We ran rVV10 on ZrHfS3Te (P3m1) (+0.5% biaxial strain in the (0001) plane) and found that its N(E) within ~0.2 eV of E_F is 0.253 states/eV per atom, its E(ε) − E(0) is 0.326 meV atom⁻¹ and its average in-plane stress (tensile positive) is 0.543 GPa.

When ordered Sr1.75Ca0.25As (C2/m) is calculated with PET-OMat-S (machine-learned potential), the atomic volume is 32.8 Å³ per atom.